{"formula": "SiC", "sg": "I-4m2", "case": "B substituting for C, under +0.5% of biaxial strain in the (001) plane, 12.5% B", "xc": "PBE+D3(BJ)", "remark": "doubtful", "total magnetic moment per cell [μ_B]": 0.089, "maximum spin magnetic moment on a single atom [μ_B]": 0.020}